DFT results

the third transition state in the aqueous cleavage of the In-O bond of In(OH)2(H2O)-OSi(OH)3 (a cluster model of a silicate of In) by HF2⁻ (3 further explicit waters, etchant at 1 mol/L, a path on which the metal first binds the new group; at this point: 2 H transfers) was studied in B3LYP-D4/C-PCM, where its In(central)–O(leaving) bond length equals 2.243 Å and its imag. freq. (abs. value) equals 1001 cm⁻¹.